| Compound | System | Functional | Remark | Enthalpy at 298 K relative to the separated reactants [kJ/mol] |
|---|---|---|---|---|
| reactant complex of the gas-phase abstraction Ir(Me-amd)(CO)2 + H → Ir(CH3NC(CH3)NCH2)(CO)2 + H2 | doublet; Me-amd: N,N'-dimethylacetamidinate | PW6B95-D3(BJ)//ωB97X-D3(BJ) | not checked against measurements | -132.2 |
| post-reactive complex for WBr5 + SiH(CH3)3 → WHBr4 + SiBr(CH3)3 (ligand exchange, gas phase) | 2S+1 = 2 | PBE0-D3(BJ)//ωB97X-D3(BJ) | not checked against measurements; strong spin-orbit coupling is left out | -68.1 |